DFT results

HSE06 on r2SCAN geometries predicts that a Zn atom (bonded to 4 O; 3.42 Å from the defect) at interstitial H (charge +1; as a hydroxyl; nearest metals Zn at 2.3 Å, Ga at 2.5 Å, Zn at 2.6 Å, Ga at 2.7 Å and Zn at 3.4 Å) in InGaZnO₄ in the amorphous phase (remark: such values missed their lab check; a learned potential made the glass) has a C_Q(⁶⁷Zn) of 32.6 MHz.